formula	space group	system	method	lowest zone-center optical phonon frequency (negative if imaginary) [cm⁻¹]
YAg3C	#221	same cell size and shape as ScAg3C	MACE-MPA-0 (machine-learned potential)	-115.9